Compound  Symmetry  Case  Functional  Surface energy σ [J/m2]
Ta2C  P63mc  (10-12) surface  DFT-PBEsol  3.35
TaNi5BiSe  #65  (0 1 0)-oriented surface, spin-restricted  r²SCAN+rVV10  0.34
Cu27Se16  Pmm2  (001) surface  DFT-r2SCAN  0.47
VRu3Ir2  #189  (0001)-oriented surface  DFT-r2SCAN  2.70
ordered GaSb0.75As0.25  #156  (10-10)-oriented surface  r²SCAN+rVV10  0.58
Ti2TaC2As2  #164  (0001)-oriented surface  DFT-r2SCAN  0.13
Ba2ScGaSnO3  #129  (1 0 1)-oriented surface  DFT-r2SCAN  0.66
Na3AgSn2S6  C2/m  (110) surface  r²SCAN+rVV10  0.60
Bi6SeO12  #148  (11-20)-oriented surface  DFT-r2SCAN  0.27
Al13AsP10S3  P3  (11-20) surface  r²SCAN+rVV10  1.01
Hf8N  #10  (1 0 -1)-oriented surface  DFT-r2SCAN  2.00
NiGaSb  #216  (1 1 1)-oriented surface, spin-restricted  DFT-r2SCAN  0.70